CaLiLuMg3N4 in Pc, No. 7 by DFT-r2SCAN → modulus of rigidity (G) 92 GPa, E-modulus 218 GPa
AlHfZn2 in P4/mmm, No. 123 by DFT-r2SCAN → modulus of rigidity (G) 80 GPa, E-modulus 195 GPa
Fe3PdAl4 in P4/mmm by DFT-r2SCAN → modulus of rigidity (G) 84 GPa, E-modulus 211 GPa
Ac2O7Th2 in Fd-3m, No. 227 by r2SCAN+rVV10 → modulus of rigidity (G) 64 GPa, E-modulus 166 GPa
CoGaSc in Pnma, No. 62 by DFT-r2SCAN → modulus of rigidity (G) 42 GPa, E-modulus 111 GPa
Pd3Pt3Si2Sn in P-6, No. 174 by DFT-r2SCAN → modulus of rigidity (G) 51 GPa, E-modulus 140 GPa
As3Fe in P21/c, No. 14 by DFT-r2SCAN → modulus of rigidity (G) 73 GPa, E-modulus 174 GPa
N23W22 in Cmmm, No. 65 by DFT-r2SCAN → modulus of rigidity (G) 221 GPa, E-modulus 550 GPa
Rb2GdScO4 in Pbcn by r2SCAN+rVV10 → modulus of rigidity (G) 54 GPa, E-modulus 137 GPa
Zn2FeRu(P2O7)2 in P-1 by r2SCAN+rVV10 → modulus of rigidity (G) 56 GPa, E-modulus 148 GPa
LaAg5 in P6/mmm by DFT-r2SCAN → modulus of rigidity (G) 27 GPa, E-modulus 73 GPa
I2NbSeTe in P-1, No. 2 by r2SCAN+D4 → modulus of rigidity (G) 11 GPa, E-modulus 28 GPa